Crystal & Symmetry & Case & Method & Energy of formation [eV per atom] & expt. \\
\hline
trigonal Fe2O3 & No. 163 & - & DFT-r2SCAN & -1.58 & Fe2O3 (R-3c): formation enthalpy -825 kJ/mol (dehydrated at 400 C) \\
NbV2Si & Ama2 & - & DFT-r2SCAN & -0.42 & - \\
tetragonal LaNbO4 & No. 141 & - & r²SCAN+rVV10 & -3.37 & - \\
hexagonal Li3Mn3SiAs2 & No. 189 & - & DFT-r2SCAN & -0.36 & - \\
tetragonal Na2CrMoN4 & No. 82 & - & r²SCAN+rVV10 & -0.55 & - \\
monoclinic NaYO2 & No. 15 & - & DFT-PBE & -2.80 & - \\
Sr4VO5 & R-3m & - & r²SCAN+U+rVV10 & -2.82 & - \\
Li5Y2Al3Si4 & Immm & - & DFT-PBE & -0.31 & - \\
Cs3(SO4)F & P-43m & - & DFT-HSE06 & -2.08 & - \\
ZrC & P63/mmc & - & DFT-r2SCAN & -0.44 & ZrC (Fm-3m): formation enthalpy -188 kJ/mol, or -0.974 eV/atom (298 K) \\
rock-salt LaO & Fm-3m & - & r²SCAN+rVV10 & -3.13 & - \\
MoCl2 & P-1 & - & r²SCAN+U+rVV10 & -0.98 & MoCl2 (Cmce): formation enthalpy -67.4 kcal/mol (298 K) \\
tetragonal SrNiGe3 & No. 107 & - & DFT-r2SCAN & -0.46 & - \\
orthorhombic PbCdOCl2 & No. 62 & - & DFT-r2SCAN & -1.28 & - \\
orthorhombic Sm3Rh & No. 62 & - & DFT-PBE & -0.45 & - \\
trigonal Hf2O & No. 164 & - & DFT-HSE06 & -1.76 & - \\
rhombohedral NaSn2As2 & No. 166 & - & rev-vdW-DF2 & -0.28 & - \\
orthorhombic CoVO4 & No. 63 & - & DFT-r2SCAN & -1.98 & - \\
Ir2AsPS2 & P21 & - & DFT-r2SCAN & -0.78 & - \\
orthorhombic NaCl3 & No. 62 & - & DFT-r2SCAN & -1.03 & - \\
cubic Tl2SiF6 & No. 225 & - & r²SCAN+rVV10 & -2.89 & - \\
orthorhombic CrCoB & No. 46 & - & DFT-PBE & -0.28 & - \\
monoclinic Cs2OsO4Cl2 & No. 5 & - & r²SCAN+rVV10 & -1.56 & - \\
hexagonal CaCeNi4Al2 & No. 187 & - & DFT-r2SCAN & -0.42 & - \\
cubic Gd2OsH6 & No. 225 & - & DFT-r2SCAN & -0.53 & - \\
tetragonal HgGaBS4 & No. 82 & - & r²SCAN+rVV10 & -0.53 & - \\
monoclinic Na4Bi2HgO8 & No. 3 & - & DFT-r2SCAN & -1.27 & - \\
orthorhombic AgPd2Br5 & No. 43 & spin-paired calculation & r²SCAN+rVV10 & -0.32 & - \\
Rb3TlO3 & C2/m & - & DFT-PBE & -1.05 & - \\
hexagonal CeMgGa & No. 189 & - & DFT-r2SCAN & -0.49 & - \\
tetragonal Nb2MoB2 & No. 127 & - & DFT-PBE & -0.67 & - \\
Tb2Mn2O7 pyrochlore & - & - & r²SCAN+U & -2.91 & - \\